Compound	Symmetry	Functional	Result
BaNiSn2	R-3m	r²SCAN	computed energy band gap 0.00 eV
Mg₅Pt₄Sn	P4/mmm	r²SCAN	electron occupation of the 5d subshell per platinum atom 9.4; centroid of the occupied Pt 5d PDOS (E_F = 0) -3.42 eV; electron occupation of the 5s subshell per tin atom 1.6; centroid of the occupied Sn 5s PDOS (E_F = 0) -7.39 eV; electron occupation of the 5p subshell per tin atom 3.2; centroid of the occupied Sn 5p PDOS (E_F = 0) -3.36 eV